First-principles data

r²SCAN+rVV10 predicts that NbWS4 (Pm) has a volume-specific absorption cross-section σ$_{abs}$/V of a small sphere in H₂O (400–700 nm) of 2.8 μm²/μm³ and a volume-specific absorption cross-section σ$_{abs}$/V of a small sphere in H₂O (700–1350 nm) of 4.4 μm²/μm³.
r2SCAN meta-GGA predicts that the plutonium rhodium carbide PuRh$_{3}$C (Pm$\bar{3}$m, #221) has a 2p orbital population per C atom (occupied states) of 3.1 and a carbon 2p band centre (filled states only, Fermi level at zero) of -5.89 eV.
r2SCAN meta-GGA predicts that Ru$_{3}$Ir$_{5}$ intermetallic (Cmmm, #65) has a L* of 89, an a* value of 1, a b* coordinate in CIELAB colour space of 0.00 and a chroma (C*$_{ab}$) of 1.
r²SCAN+U predicts that the rubidium uranium chloride RbUCl$_{6}$ (R$\bar{3}$m, #166) has an electron effective mass in the ab plane of 8.3 m_0 and an electron effective mass m$_{e}$* along the c direction of 3.8 m_0.
r²SCAN+rVV10 gives Sr$_{5}$N$_{2}$Se$_{2}$ (C2/m, #12) a ∂E$_{g}$/∂p of 32.7 meV/GPa, a calculated slope of E$_{g}$ versus the natural logarithm of volume of -1.53 eV, a calculated derivative of the smallest direct gap with respect to ln V of -2.71 eV and a bulk modulus B of 46.9 GPa.
r2SCAN meta-GGA gives the strontium lead iridium oxide SrPb$_{2}$IrO$_{6}$ (P2$_{1}$/c, #14) a plasma frequency of 0.23 eV, an rms band velocity at the Fermi level of 1.21 ×10⁵ m/s, a lowest plasma frequency ω$_{p}$ of 0.15 eV, a largest principal value of ω$_{p}$ of 0.30 eV and a ρ × λ (best axis) of 728 ×10⁻¹⁶ Ω m².
r2SCAN meta-GGA gives the magnesium nickel silicide MgNiSi$_{3}$ (Cmmm, #65) a ⟨V$_{Bader}$⟩(Mg) of 6.1 Å^3, a ⟨V$_{Bader}$⟩(Ni) of 16.5 Å^3 and a ⟨V$_{Bader}$⟩(Si) of 18.0 Å^3.
r²SCAN+rVV10 predicts that La$_{3}$Ge$_{3}$Cl$_{2}$ (C2/m, #12) has an average interband ε₂ between 800 and 2500 nm of 9.8.